DFT results

compound & case & theory & remark & infrared intensity (per cell, field normal to the surface) [km/mol] \\
\hline
OH-terminated α-cristobalite SiO$_2$(101) with 4.9 single Si-OH groups per nm² & band of the rock of CH3 bonded to N (the 3rd highest in wavenumber of 3 such; 2 modes per cell) at the reacting site before the step O-Hf(C5H5)(NMe2)(OH)* + H2O → O-Hf(C5H5)(OH)2* + HNMe2 (earlier: HfCp(NMe2)3 binds at O-H and loses NMe2 as HNMe2, then H2O replaces the grafted group's NMe2 with OH, releasing HNMe2), 1.6 nm² cell & DFT-PBEsol & not checked against measurements & 0.1 \\